With HSE06 hybrid DFT, we obtain for zinc blende CdS in F-43m, #216 a valence-band N_v*K* at the HSE06 level of 2.2, a hole mass m_h along the lowest-mass direction with the HSE06 hybrid functional of 0.97 m_0, a maximum effective mass of holes over all directions with the HSE06 hybrid functional of 0.97 m_0, a minimum vertical separation between the two highest valence bands near the VBM (HSE06) of 0.00 eV, an assured valence-band Fermi surface complexity factor N_v*K* from HSE06 of 2.2 and an assured valence-band density of states effective mass at the HSE06 level of 1.62 m_0.
Calculations on Ba2GaN in Pnma, #62 with r2SCAN meta-GGA yield a formation energy per atom of -0.60 eV atom⁻¹.